compound	case	functional	remark	energy of the conduction valley at 0.33 of the way from Γ to Z relative to the band edge (undoped host) [eV]	change on doping in the energy of the conduction valley at 0.33 of the way from Γ to Z relative to the band edge [eV]
Si3Ge (space group P-4m2) in which Sn replaces 1.56% of the Ge atoms (1.9×10²⁰ cm⁻³)	long-range-ordered alloy, regularly spaced neutral dopants, constrained to the pristine r2SCAN cell, no SO coupling	LAK on r²SCAN geometries	not checked against measurements	0.156	0.001
Si3Ge (P-4m2) with Bi on 12.5% of the Ge sites (1.5×10²¹ cm⁻³)	ordered alloy, periodic array of neutral dopants, at the undoped r2SCAN lattice, no spin-orbit coupling	LAK on r²SCAN geometries	not checked against measurements	0.156	0.218
Si3Ge (P-4m2) with Al on 2.08% of the Si sites (7.5×10²⁰ cm⁻³)	ordered alloy, periodic array of neutral dopants, site beside 2 Si and 2 Ge, at the undoped r2SCAN lattice, site symmetry mm2, no spin-orbit coupling	HSE06 on r²SCAN geometries	not checked against measurements; another form is close in energy, and other methods may prefer it	0.179	0.001
Si3Ge (P-4m2) containing 1.5×10²¹ Te atoms/cm³ in place of 4.17% of the Si atoms	ordered alloy, periodic array of neutral dopants, site beside 2 Si and 2 Ge, at the undoped r2SCAN lattice, site symmetry mm2, no spin-orbit coupling	DFT (r2SCAN)	not checked against measurements; another form is close in energy, and other methods may prefer it	0.189	-0.181
Si3Ge (P-4m2) containing 1.5×10²¹ Ga atoms/cm³ in place of 4.17% of the Si atoms	ordered alloy, periodic array of neutral dopants, site beside 2 Si and 2 Ge, at the undoped r2SCAN lattice, site symmetry mm2, no spin-orbit coupling	TASK on r²SCAN geometries	not checked against measurements; another form is close in energy, and other methods may prefer it	0.254	-0.001
Si3Ge (P-4m2) containing 1.5×10²¹ Sn atoms/cm³ in place of 4.17% of the Si atoms	ordered alloy, periodic array of neutral dopants, site beside 2 Si and 2 Ge, at the undoped r2SCAN lattice, site symmetry mm2, no spin-orbit coupling	LAK on r²SCAN geometries	not checked against measurements; another form is close in energy, and other methods may prefer it	0.156	0.009
Si3Ge (P-4m2) containing 1.5×10²¹ In atoms/cm³ in place of 12.5% of the Ge atoms	long-range-ordered alloy, regularly spaced neutral dopants, constrained to the pristine r2SCAN cell, no SO coupling	TASK on r²SCAN geometries	not checked against measurements	0.254	-0.004
Si3Ge (space group P-4m2) in which Sn replaces 2.08% of the Si atoms (7.5×10²⁰ cm⁻³)	ordered alloy, periodic array of neutral dopants, site beside 2 Si and 2 Ge, at the undoped r2SCAN lattice, site symmetry mm2, no spin-orbit coupling	LAK on r²SCAN geometries	not checked against measurements; another form is close in energy, and other methods may prefer it	0.156	-0.001